vdW-DF3-opt2 gives tetragonal SrBaCs₂Te₂F₂ in P4mm a bulk modulus of 27 GPa.

DFT (PBEsol) predicts that monoclinic Bi₄Mn₄CaBa in Pm (remark: not the ground state) has a bulk modulus of 44 GPa.

PET-OMAD-S (machine-learned potential) predicts that tetragonal InScSr in P4/nmm has a bulk modulus of 34 GPa.

DFT (PBEsol) predicts that orthorhombic AgRaLiAs₂ in F222 has a bulk modulus of 54 GPa.

PET-MAD-S 1.6+D3(BJ) (machine-learned potential) predicts that monoclinic HfCu₂S₃ in C2/m has a bulk modulus of 60 GPa.

MACE-MPA-0 (machine-learned potential) gives orthorhombic Ir₅V in Cmmm a bulk modulus of 374 GPa.

hybrid DFT (HSE06) gives tetragonal Ni₄Mo in I4/m a bulk modulus of 245 GPa.

PET-OMAD-S (machine-learned potential) predicts that rhombohedral Hf₂CS in R3m has a bulk modulus of 169 GPa.

DFT (PBEsol) predicts that tetragonal Pt₂CoSc in P4/mmm has a bulk modulus of 204 GPa.

DFT (PBEsol) predicts that monoclinic BiSnCuSe₃ in P2₁/m has a bulk modulus of 40 GPa.

PET-OMat-S (machine-learned potential) predicts that monoclinic YLa₅P₂As₄ in C2/m has a bulk modulus of 67 GPa.

DFT (PBEsol) gives tetragonal Zr₅Se₄ in I4/m a bulk modulus of 84 GPa.

PET-OMat-S (machine-learned potential) predicts that orthorhombic Lu₂S₂Te in Immm has a bulk modulus of 49 GPa.

DFT (PBEsol) predicts that orthorhombic Sc₄CSe₂S in Cmmm has a bulk modulus of 104 GPa.

DFT (r2SCAN) gives monoclinic V₂InAlO₈ in C2/m a bulk modulus of 105 GPa.

MEAM (force field) gives trigonal Cu₇Pd₂ in P3̄1m a bulk modulus of 155 GPa.